Simulation summary

With r2SCAN+rVV10, we obtain for the reaction O-H* + InCp → O-In* + CpH (InCp = (cyclopentadienyl)indium) at a full inhibitor layer of (dimethylamino)trimethylsilane (bound by SiMe3(NMe2) + H* → SiC3H9* + C2H7N; 2.7 per nm²) on amorphous Al2O3 with 7.2 OH per nm² (1.11 nm² cell) (remark: one patch of a glass that a learned potential made; the slab has a lower form) a reacting H-C distance at the transition state of 1.40 Å, a reacting In-O distance at the transition state of 3.06 Å, a reacting O-H distance at the transition state of 1.26 Å, a reacting In-C distance at the transition state (shortest of 5) of 2.91 Å and a reacting In-C distance at the transition state (longest of 5) of 3.11 Å.
With r2SCAN+rVV10, we obtain for the reaction O-H* + Ru(tmm)(CO)3 → O-Ru(CO)3(tmm·H)* (Ru(tmm)(CO)3 = tricarbonyl(trimethylenemethane)ruthenium) at a full inhibitor layer of phenylphosphonic acid (bound by PhPO3H2 + OH* → PC6H6O3* + H2O; 3.4 per nm²), less one molecule per cell, on amorphous SiO2 with 4.1 OH per nm² (1.45 nm² cell) (remark: one patch of a glass that a learned potential made; the slab has a lower form) a reacting H-C distance at the transition state of 1.31 Å, a reacting Ru-O distance at the transition state of 3.49 Å, a reacting O-H distance at the transition state of 1.44 Å and a reacting Ru-C distance at the transition state of 2.43 Å.